We ran r²SCAN+rVV10 on ThCr2Si2-type As$_2$BaRu$_2$ and found that its magnetic moment per atom is 0.00 μB/atom.
We ran DFT-r2SCAN on BiLaSn$_2$ (P4/mmm, No. 123) and found that its magnetic moment per atom is 0.00 μB/atom.
When lithium indium selenide (LiInSe$_2$) (Pna2$_1$, No. 33) is calculated with DFT-r2SCAN, the magnetic moment per atom is 0.00 μB/atom.
When Ag2GeWO6 (R-3) is calculated with DFT-r2SCAN, the magnetic moment per atom is 0.00 μB/atom.
We ran DFT-r2SCAN on PtBe4Al (F-43m) and found that its magnetic moment per atom is 0.00 μB/atom.
We ran DFT-r2SCAN on praseodymium oxyselenide (Pr$_2$O$_2$Se) (Amm2, No. 38) (remark: 4f moments left out) and found that its magnetic moment per atom is 0.00 μB/atom.
We ran DFT-r2SCAN on MgNi3Be2 (P4/mmm) and found that its magnetic moment per atom is 0.00 μB/atom.
When BiKLi$_6$O$_6$ (R-3m, No. 166) is calculated with DFT-HSE06, the magnetic moment per atom is 0.00 μB/atom.
We ran DFT-r2SCAN on PaCoGa2 (Cmcm) and found that its magnetic moment per atom is 0.00 μB/atom.
We ran r²SCAN+rVV10 on O$_8$SiSn$_6$ (F-43m, No. 216) and found that its magnetic moment per atom is 0.00 μB/atom.
We ran DFT-r2SCAN on Au$_2$O$_4$Pd (Cmmm, No. 65) and found that its magnetic moment per atom is 0.00 μB/atom.
We ran DFT-r2SCAN on IrSiZr (Pnma, No. 62) and found that its magnetic moment per atom is 0.00 μB/atom.